Calculated properties

cubic niobium nitride in Fm-3m, No. 225, under hydrostatic tension
functional: r²SCAN
remark: in r2SCAN the structure is unstable, or nearly so, even before it's strained
shortest Nb-N distance (among the unstrained crystal's neighbours, at the highest stress): 2.56 Å
longest Nb-N distance (among the unstrained crystal's neighbours, at the highest stress): 2.56 Å